First-principles data

trigonal Mo₂ZrSe₅Te [P3m1, #156] by r2SCAN+rVV10 -> density 6.530 g/cm³, mean distance to the nearest neighbour 2.615 Å, lattice constant a 3.533 Å, lattice constant c 18.95 Å, mean distance from the Mo site to its 6 nearest neighbours 2.616 Å
cubic SnTiCl₆ [Fm3̄m, #225] by DFT (r2SCAN) -> density 2.325 g/cm³, mean distance to the nearest neighbour 2.404 Å, lattice constant a 10.27 Å, mean distance from the Cl site to its first shell of neighbours 2.349 Å
trigonal Co₅Al₃ [P3m1, #156] by DFT (PBEsol) -> density 6.619 g/cm³, mean distance to the nearest neighbour 2.429 Å, lattice constant a 2.619 Å, lattice constant c 15.86 Å, mean distance from the Co site to its 12 nearest neighbours 2.530 Å
orthorhombic CoC₄N₂H₄Br₂ [Cmmm, #65] by rVV10 -> density 3.154 g/cm³, mean distance to the nearest neighbour 1.423 Å, lattice constant a 6.719 Å, lattice constant b 12.40 Å, lattice constant c 3.777 Å, mean distance from the Br site to its 2 nearest neighbours 2.592 Å